Task: estimate the PBEsol result for the (11-20) surface of Al4PAs3 [P3m1] (4.0 Å film).
Answer: surface energy 0.68 J/m²

Q: What does LDA give for a (110) slab of MgAu₂Bi [P4/mmm] (d_slab = 12.1 Å) (remark: doubtful: it includes the strain energy of another functional's geometry)?
A: The surface energy is 0.76 J/m².

Q: What does LDA give for the (110) surface of HfZrAg [P4/mmm] (9.0 Å film) (remark: doubtful: it includes the strain energy of another functional's geometry)?
A: The surface energy is 2.17 J/m².

Task: estimate the PBEsol result for the (100) surface of Zr2Ni2Au [P4/mbm] (10.4 Å film).
Answer: surface energy 2.17 J/m²

Task: estimate the HSE06 result for a (100) slab of Ga₅Ge [Cmmm] (d_slab = 11.7 Å) (remark: doubtful: it includes the strain energy of another functional's geometry).
Answer: surface energy 0.41 J/m²

Q: What does HSE06 give for a (101̄1) slab of Rh₂ZnSn₄ [R3̄m] (d_slab = 3.7 Å) (remark: doubtful: it includes the strain energy of another functional's geometry)?
A: The surface energy is 0.87 J/m².

Task: estimate the r²SCAN+SOC result for a (101̄0) slab of Sc₆RuGa₂ [P6̄2m] (d_slab = 19.8 Å) (remark: doubtful: it includes the strain energy of another functional's geometry).
Answer: surface energy 1.35 J/m²

Q: What does SevenNet-l3i5 (machine-learned potential) give for a (110) slab of fergusonite lanthanum niobate [C2/c] (d_slab = 14.6 Å) (remark: doubtful)?
A: The surface energy is 0.79 J/m².

Q: What does N12 give for the (100) surface of La2RhAl4Ge2 [I4/mmm] (8.5 Å film) (remark: doubtful: it includes the strain energy of another functional's geometry)?
A: The surface energy is 1.34 J/m².

Q: What does HISS give for the (010) surface of Nb2Te3 [P21/m] (8.9 Å film) (remark: doubtful: it includes the strain energy of another functional's geometry)?
A: The surface energy is 0.72 J/m².

Q: What does r²SCAN+SOC give for a (100) slab of Au₂InSn [Pmmn] (d_slab = 6.4 Å) (remark: doubtful: it includes the strain energy of another functional's geometry)?
A: The surface energy is 0.80 J/m².

Q: What does SevenNet-l3i5 (machine-learned potential) give for the (010) surface of Cu2HfS3 [P21/m] (3.6 Å film)?
A: The surface energy is 0.25 J/m².